Computed values

crystal; case; theory; remark; log10 of the site-normalized net reaction rate in s⁻¹ at 150 °C, with competing channels neglected; log10 of the site-normalized net reaction rate in s⁻¹ at 250 °C, with competing channels neglected; log10 of the site-normalized net reaction rate in s⁻¹ at 350 °C, with competing channels neglected
amorphous SiO2 with 4.1 OH/nm²; "reaction O-H* + HfCpCl3 → O-HfCl3* + CpH (HfCpCl3 = trichloro(cyclopentadienyl)hafnium) at a full inhibitor layer of acetic acid (bound by AcOH + OH* → C2H3O2* + H2O; 3.4 per nm²), 1.45 nm² cell, gas at 10 Pa"; transition-state theory on ωB97M-V//r2SCAN+rVV10; "not checked against measurements; one patch of a glass that a learned potential made; the slab has a lower form; with estimated vibrations"; -22.0; -18.2; -15.7